{"formula": "θ-copper dialuminide", "case": "yttrium at the copper position (Y_Cu)", "xc": "PBEsol", "remark": "it may have changed its form; not checked against measurements", "formation energy shift under -2% in-plane biaxial strain on (001) [meV]": 210}
{"formula": "rock-salt ZrN", "sg": "Fm-3m", "case": "Rh on Zr's site", "xc": "PBEsol", "remark": "it may have changed its form; not checked against measurements", "formation energy shift under -2% in-plane biaxial strain on (001) [meV]": -41, "formation energy shift under +2% in-plane biaxial strain on (001) [meV]": -263, "ΔEf at -1% strain under uniaxial stress along [100] [meV]": -23}